crystal, space group, case, method, result
trigonal Sn₉Si₇, #156, +0.75% equibiaxial strain in (0001), MACE-MPA-0 (machine-learned potential), "strain-induced change in total energy 0.852 meV per atom; average in-plane normal stress (+ tensile, − compressive) 0.632 GPa"
monoclinic CaZnV₂O₇, #5, -, DFT-HSE06, Debye temperature from elastic constants 390.4 K